We ran B3LYP-D4/C-PCM on the first transition state in the aqueous cleavage of the Ge-Ge bond of Ge(OH)2F-GeH3 (a cluster model of germanium) by water (3 further explicit waters, in pure water, associative path; at this point: Ge-O forms and 2 H transfers) and found that its Ge–Ge distance to the leaving group is 2.438 Å, its imaginary-mode frequency νi (magnitude) is 689 cm-1, its forming Ge–O bond distance is 1.975 Å and its angle between the forming bond and the leaving-group bond is 98 degrees.
We ran B3LYP-D4/C-PCM on the first intermediate in the aqueous cleavage of the Ge-Ge bond of GeH2-Ge on an edge of a ten-atom cage cut from germanium and capped with H, as on a (100) face (a cluster model of germanium) by water (3 further explicit waters, in pure water, direct path with no adduct; at this point: with the bond broken and a new group on the center) and found that its Ge–Ge distance to the leaving group is 4.193 Å, its d(Ge–O) of the new bond is 1.855 Å and its angle between the newly formed bond and the leaving-group bond is 49 degrees.
When the first transition state in the aqueous cleavage of the Ge-Ge bond of Ge(GeH3)(OH)2-GeH3 (a cluster model of germanium) by F⁻ (2 further explicit waters, etchant at 1 mol/L, associative path; at this point: Ge-F forms) is calculated with B3LYP-D4/C-PCM, the Ge–Ge distance to the leaving group is 2.444 Å, the imaginary-mode frequency νi (magnitude) is 63 cm-1, the forming Ge–F bond distance is 2.694 Å and the angle between the forming bond and the leaving-group bond is 79 degrees.
When the first intermediate in the aqueous cleavage of the Ge-Ge bond of Ge(GeH3)(OH)2-GeH3 (a cluster model of germanium) by F⁻ (6 further explicit waters, etchant at 1 mol/L, associative path; at this point: adduct) is calculated with B3LYP-D4/C-PCM, the Ge–Ge distance to the leaving group is 2.443 Å, the d(Ge–F) of the new bond is 2.149 Å and the angle between the newly formed bond and the leaving-group bond is 87 degrees.
We ran B3LYP-D4/C-PCM on the second intermediate in the aqueous cleavage of the Ge-Ge bond of Ge(OH)3-GeH3 (a cluster model of germanium) by NH2O⁻ (3 further explicit waters, etchant at 1 mol/L, associative path; at this point: with the bond broken and a new group on the center) and found that its Ge–Ge distance to the leaving group is 4.136 Å.